SiGe [Fmmm], -0.5% isotropic strain within the (001) plane by Tersoff (force field) (remark: doubtful: it relaxed to a cell whose proportions differ from the given one's by over 8%) -> atomic volume 22.4 Å³/atom
Ag2CdSnSe4 [I-42m], +4.5% isotropic strain within the (110) plane by PBEsol -> atomic volume 28.4 Å³/atom
MgCd4Te3S2 [Cm] by PBEsol -> atomic volume 29.8 Å³/atom
KAgF2 [P63/mmc], -3% biaxial strain in the (11-20) plane by PBEsol -> atomic volume 15.8 Å³/atom
PbSi3CGe3 [Amm2], +2.25% isotropic strain within the (010) plane by HSE06 -> atomic volume 19.6 Å³/atom
Cd3ZnS2Te2 [P3m1], pressure: 6 GPa by LDA+SOC -> atomic volume 24.5 Å³/atom
Ta8Au [I4/mmm] by HSE03 -> atomic volume 18.0 Å³/atom
Zr3ScSb2 [P-4m2] by r2SCAN -> atomic volume 22.5 Å³/atom